r2SCAN on r2SCAN+rVV10 geometries predicts that a surface O atom (bonded to H and Si, and to Si of the adsorbate; 3.2 Å below the adsorbate-free surface's top heavy atom) beside intact adsorbed SiF2 on (101) surface of α-cristobalite SiO2 bearing 2.4 trimethylsiloxy and 2.4 OH groups per square nanometer (surface concentration Γ = 0.61 nm⁻²) (remark: one of several forms of this termination; at best metastable, as a reacted form is lower) has a Bader charge of O (ground state) of -1.50 e and a Bader charge of O (with the core hole, counting its charge) of -0.95 e.

r2SCAN on HSE06 geometries predicts that a complex of an Al dopant on a Si site and a B dopant on a C site in 4H-silicon carbide (4H polytype, charge +1, spin 1/2, on the hexagonal site of Si and the quasi-cubic site of C, about Cs symmetry, nucleus: C with 3 Si at 1.86 to 1.89 Å and 1 Al at 1.93 Å, 3.38 Å from the atom with the most spin, mean of 2 alike) (remark: this charge is never the stable one; probably depends on the cell's size; a mean over unlike nuclei or directions) has a net spin on the atom (in its Voronoi cell) of 0.029 electrons.

optB88-vdW on rev-vdW-DF2 geometries predicts that an ordered monolayer of the carboxylic acid C13H26O2 (R-COOH → RCOO* + H*, R = dodecyl, H* on a surface anion) on clean monoclinic ZrO2(001) (3.73 molecules/nm², 1 per cell) (remark: this kind of calculation missed its lab check; such changes were mostly too negative; the surface may rebuild to a lower form; includes a rearrangement of the surface) has a change in work function on coating (the step in the vacuum level, with no band bending) of -1.49 eV.

PBEsol on r2SCAN geometries predicts that one impact of a neutral 25 eV H atom on Mo(110) without adsorbates (normal incidence, impact line 0.87 Å from a top Mo atom and 0.84 Å from another Mo atom 2.1 Å below the top, slab at 0 K, at peak force on the projectile) (remark: not checked against measurements; one trajectory, not a mean; leaves out the loss to the electrons, which may be larger) has a potential energy (relative to the slab at rest and the projectile far away) of 21.96 eV.

r2SCAN+rVV10 gives H-terminated diamond(100)-(2×1), one H per dimer atom, after adsorption of 4.0 HCl per nm² (surface unit cell of 1.01 nm²) (remark: a rebuilt layer, which a real surface needn't reach; this method missed its lab check on level shifts) a highest occupied level of the slab's upper half (relative to vacuum) of -5.13 eV and a lowest unoccupied level of the slab's upper half (relative to vacuum) of -1.26 eV.

rev-vdW-DF2 on r2SCAN+rVV10 geometries predicts that the reaction Si-O + HBr → Si-Br + H-O of one molecule with one Si-O bond in amorphous HfSiO4 (at one 1.63 Å bond picked as typical, with the attacked Si bonded to 4 O, and the leaving O to 1 Si and 1 Hf at an angle of 137° to the bond) (remark: the same calculation in r2SCAN+rVV10 missed its lab check on reaction energies; a learned potential made the glass; other bonds change too; the search is unsure in glasses with a metal; the molecule splits at another bond first) has a reaction energy (from the free gas and the empty glass, negative if favourable) of 1.10 eV.

optB88-vdW//rev-vdW-DF2 predicts that the elementary step CH3CH(CH3)OH* → CH3CH(CH3)O* + H* on CO-covered Ir(111) with 7.8 preadsorbed CO per nm² (1.03 nm² surface supercell) (remark: the same calculation in rev-vdW-DF2 missed its lab check on clean surfaces' barriers; the layer rearranges into a higher form than its reference, and a lower one may exist) has an activation barrier from the adsorbed reactant of 0.81 eV and an energy of the transition state less that on the clean surface, both relative to the gas of 0.35 eV.

HSE06 ΔSCF on r2SCAN+rVV10 geometries gives a Hf atom (bonded to 4 O, and to O of the surface) of intact adsorbed Hf(OMe)4 on non-crystalline Si2N2O with 1.7 NH2, 3.4 OH and 3.4 NH terminations per nm² (surface concentration Γ = 0.85 nm⁻²) (remark: its lab check passed, but had no case like this; one small patch, and a learned potential made the glass; the surface is metastable, as it has a lower form; its calibration, in a metal, may not carry over; less sure for a transition metal in a compound) a core-level Hf 4f7/2 binding energy (from the vacuum level of the adsorbate-free surface, calibrated to one measured line) of 21.27 eV.

RPBE//rev-vdW-DF2 gives the reaction SiFN(CH3)2* → N(CH3)2* + SiF* on Si/Ti-terminated Ti5Si3(0001) (remark: the program warned about an electronic state) an activation barrier from the adsorbed reactant of 1.36 eV.

HSE06 on r2SCAN geometries predicts that Zn2SnO4 (P4122) with Cl replacing 3.12% of the O atoms, i.e. 1.5×10²¹ Cl atoms per cm³ (neutral charge state, periodic dopant images, 3 Zn and 1 Sn nearest neighbours, cell held at the pristine r2SCAN lattice, site symmetry 1, SOC neglected) (remark: not checked against measurements) has a band velocity relative to the undoped band's (corrected for the array's band folding, at the Fermi surface) of 1.01, a spectral weight kept by the unfolded band (at the Fermi surface) of 96 %, a share of the band on Cl (at the Fermi surface) of 2.0 % and a share of the band on the replaced atom before doping (at the Fermi surface) of 1.6 %.

HISS gives N_2O≡Si dangling bond near the Si(001)/Si2N2O interface (3.4 Å into the amorphous Si2N2O from interface 2, total charge 0, reaction: Si• + HF → Si-F + H) (remark: one path at one site in one model; an end point may not be fully relaxed; not checked against measurements) a reaction energy from separated reactants to separated products of -0.09 eV.

DD-PBE0 gives F_O in amorphous In-Ga-Zn-O (In:Ga:Zn = 3:1:1) (where the host O had one 1.83 Å bond to Ga and two bonds to In of 2.07 and 2.20 Å) (remark: a learned potential made the glass; not checked against measurements; one site in one model) a Fermi level, counted upwards from the conduction band minimum, at which the ion takes two electrons and parts into a neutral O vacancy and a distant ion (charge +1) of 0.14 eV.

DD-PBE0 on HSE06 geometries gives a complex of a Ca dopant on a Hf site and a Sn dopant on a Hf site in baddeleyite-type hafnium oxide (charge -1, spin 1/2, about C1 symmetry, nucleus: O with 3 Hf at 2.05 to 2.13 Å, 4.93 Å from the atom with the most spin) (remark: this charge is never the stable one; the sign means little, as η is near 1) a quadrupole coupling eQVzz/h of ¹⁷O of -0.67 MHz.

r2SCAN meta-GGA gives C on Si's site next to S on Si's site in diamond cubic Si (Fd-3m) (net spin 1 μB at charge +1 and 0 μB at charge 0) (remark: such values missed their lab check) a relaxation energy (charge +1, from the geometry of charge 0) of 0.08 eV, a Huang Rhys factor (charge +1, from the geometry of charge 0) of 2.2, an effective phonon energy (charge +1, along the +1/0 configuration coordinate) of 35 meV, a relaxation energy (charge 0, from the geometry of charge +1) of 0.08 eV, a Huang Rhys factor (charge 0, from the geometry of charge +1) of 2.2 and an effective phonon energy (charge 0, along the +1/0 configuration coordinate) of 37 meV.

r2SCAN+rVV10//rev-vdW-DF2 predicts that Al(acac)(CH3)2(ads) → Al(acac)(CH3)(ads) + CH3(ads) on Rh(100) (acac: acetylacetonate) (remark: this method puts whole depositions too far uphill) has a reaction energy (each species adsorbed separately) of -0.71 eV.

detailed balance with unit sticking on rev-vdW-DF2 gives MeCpH adsorbed on Al-terminated D023-ZrAl3(110) (MeCpH: 1-methylcyclopentadiene) (remark: this method missed its lab check on binding energies) a log10 of the desorption rate constant in s⁻¹ (200 °C) of 6.3, a log10 of the desorption rate constant in s⁻¹ (300 °C) of 8.3 and a log10 of the desorption rate constant in s⁻¹ (400 °C) of 9.7.

PBEsol on rescaled r2SCAN geometries predicts that an Ar interstitial defect in cobalt disilicide (#225) (Ar on the Co site with that Co pushed off-site, p(Ar) = 1 bar, provided no compound forms) (remark: not checked against measurements) has a log10 of the solubility in Ar atoms per host atom (100 °C) of -103.1, a log10 of the solubility in Ar atoms per host atom (400 °C) of -60.0 and a log10 of the solubility in Ar atoms per host atom (800 °C) of -39.9.

RPBE//rev-vdW-DF2 predicts that CH3O* on CH2CHCHCH2-precovered Ru(0001), 2.0 CH2CHCHCH2 nm⁻² (1.02 nm² surface supercell) (remark: the same calculation in rev-vdW-DF2 missed its lab check on clean surfaces) has a formation energy (against CH4(g), H2O(g) and H2(g)) of 1.37 eV and a change in adsorption energy from the clean surface (positive if weaker) of 0.19 eV.

rev-vdW-DF2 gives the surface reaction AlCl3(ads) → AlCl2(ads) + Cl(ads) on Al/Co-terminated CoAl(110) initially covered with CO at 6.6 per nm² (0.91 nm² surface supercell) (remark: this method missed its lab check on clean surfaces' barriers; the saddle has no imaginary mode on a rigid slab; the layer rearranges into a higher form than its reference, and a lower one may exist) an energy of the transition state relative to the gas-phase reactant of -0.23 eV and an energy of the transition state less that on the clean surface, both relative to the gas of 1.37 eV.

HSE06 hybrid DFT gives an N atom (bonded to 3 Si at 1.75 to 1.77 Å; 2.2 Å from the defect's centre; 4.4 Å into the amorphous Si3N4 from the interface) at interstitial H (charge -1; 4.6 Å into the amorphous Si3N4 from the interface) in a stack of Si3N4 on Si(001) (remark: one small model of the interface) an intrinsic-atomic-orbital (IAO) charge of N (ground state) of -1.09 e.

r2SCAN ΔSCF on r2SCAN+rVV10 geometries gives a Hf atom (bonded to 4 O, and to 3 O of the surface) of intact adsorbed Hf(OiPr)4 on non-crystalline Al2O3 carrying 7.2 OH per nm² of surface (surface concentration Γ = 0.45 nm⁻²) (remark: its lab check passed, but had no case like this; one small patch, and a learned potential made the glass; the surface is metastable, as it has a lower form; its calibration, in a metal, may not carry over; less sure for a transition metal in a compound) a core-level Hf 4f7/2 binding energy (from the vacuum level of the adsorbate-free surface, calibrated to one measured line) of 21.25 eV.

r2SCAN+rVV10 predicts that Sc-substituted wurtzite Zn0.67Mg0.33O (cation-site fraction 12.5%) with compensating cation vacancies (cation-site fraction 6.25%) (stress-free, Zn23Mg16Sc6O48 SQS supercell, one configuration, monodomain) (remark: this method missed its lab check; functionals disagree widely) has a piezoelectric constant d33,f of a clamped film (along c) of 43.50 pm/V.

r2SCAN-D4/SMD//B3LYP-D4 with no outer waters gives the aqueous conversion of [La(HSO4)(H2O)7]²⁺ (square antiprismatic, singlet, ligand bound by 1 sulfuryl O, protonated at sulfuryl O) to [La(HSO4)(H2O)8]²⁺ (tricapped trigonal prismatic, singlet, ligand bound by 1 sulfuryl O, protonated at sulfuryl O) (balanced by liquid water; ligand, in any protonation state: sulfate) (remark: not checked against measurements) a standard Gibbs energy change at 25 °C of -0.7 kJ/mol.

optB88-vdW//rev-vdW-DF2 predicts that the reaction Hf(N(CH3)2)3Cp(g) + SiH3CH3(g) → HfSi(s) + 9/2 C2H4(g) + 3 HCN(g) + 4 H2(g) (remark: this method missed its lab check, putting depositions too far uphill) has an electronic reaction energy of 9.06 eV, a reaction free energy with each gas at 1 bar (200 °C) of 1.52 eV, a reaction free energy with each gas at 1 bar (300 °C) of 0.17 eV and a reaction free energy with each gas at 1 bar (400 °C) of -1.18 eV.

LAK on r2SCAN geometries predicts that an O atom (bonded to 3 Ga and 1 Zn; 2.73 Å from the defect) at interstitial H (charge -1; as H on metal; nearest metals Ga at 1.7 Å, Ga at 1.9 Å, Ga at 2.7 Å, Ga at 3.3 Å and Ga at 3.4 Å) in amorphous gallium zinc oxide with an atomic Ga:Zn ratio of 5:1 (remark: such values missed their lab check; a learned potential made the glass; usually not the lowest form at this charge) has a quadrupole coupling C_Q of ¹⁷O of 3.31 MHz.

r2SCAN+rVV10 gives Sn at the coincidence interface of Cu(111) with two sheets of 2H-MoS2 (one impurity atom per 1.04 nm², near-coincidence match of 19:12 surface cells, in-plane rotation 6.6°, misfit accommodated by straining MoS2 -0.2% and -0.2%) (remark: not checked against measurements; an idealized interface, with no sites tried inside the MoS2; includes a transfer of charge that parted faces wouldn't have) a free-surface segregation energy from a substitutional site in bulk Cu (negative if bound) (solute on the MoS2 fracture surface) of 1.85 eV.

HISS predicts that interstitial oxygen near the interface of SiO2 with Si0.5Ge0.5(001) pseudomorphically strained to Si (0.1 Å into Si0.5Ge0.5 from interface 1, Si coordination 2 (charge 0) and 2 (charge -2)) (remark: one site in one model; shallow levels aren't counted) has a stable charge across the gap of Si0.5Ge0.5 of 0.00 e.

harmonic transition-state theory on optB88-vdW//rev-vdW-DF2 gives CH2CH(CH2)NH2(ads) → CH2CH(CH2)NH(ads) + H(ads) on Al-terminated NiAl(100) (remark: the same calculation in rev-vdW-DF2 missed its lab check on barriers) a log10 of the forward rate constant in s⁻¹ (200 °C) of 2.4, a log10 of the forward rate constant in s⁻¹ (300 °C) of 4.3, a log10 of the forward rate constant in s⁻¹ (400 °C) of 5.6 and a log10 of the backward rate constant in s⁻¹ (300 °C, per site at unit coverages) of -5.3.

HSE06 on r2SCAN geometries gives a hydroxyl's H at interstitial H (charge -1; with two electrons trapped on metals) in amorphous phase of InGaZnO4 (3 K/ps quench) (remark: such values missed their lab check, which had only other elements; a learned potential made the glass; some sites may ionize in a larger cell; some sites aren't minima in HSE06; most sites include a lasting rearrangement of the glass; most sites are probably less stable than at charge +1) a size of the quadrupole coupling C_Q of ²H (mean over the 4 sites where its O is bonded to 1 In and 1 Zn) of 0.278 MHz.

r2SCAN with semicore states gives a Ga atom (bonded to 4 O at 1.82 to 1.87 Å) in amorphous phase of In-Ga-Zn-O with 3:2:1 cation stoichiometry (quenched, defect-free, sample ID 7) (remark: such values missed their lab check; a learned potential made the glass; the sign means little, as η is near 1) a quadrupole coupling C_Q of ⁷¹Ga of 12.4 MHz.

r2SCAN+rVV10 predicts that Ta-doped HfS2 (P3̅m1), 4.17% Ta_Hf, 6.2×10²⁰ cm⁻³ (bulk layered crystal, periodic array of neutral dopants, at the undoped r2SCAN+rVV10 lattice, a competing form, site symmetry 2/m) (remark: not checked against measurements) has an energy relative to the preferred form with site symmetry -3m of -0.01 eV, a mean nearest-neighbor distance of Ta of 2.492 Å, a shortest nearest-neighbor distance of Ta of 2.467 Å, a longest nearest-neighbor distance of Ta of 2.504 Å, a displacement of Ta from the lattice site of 0.00 Å and a magnetic moment per dopant of 0.99 μB.

r2SCAN with semicore states predicts that a Ga atom (bonded to 4 O at 1.85 to 1.89 Å) in a-Ga2O3 (quenched, defect-free, sample ID 5) (remark: such values missed their lab check; a learned potential made the glass; the sign means little, as η is near 1) has a quadrupole coupling C_Q of ⁷¹Ga of -19.0 MHz.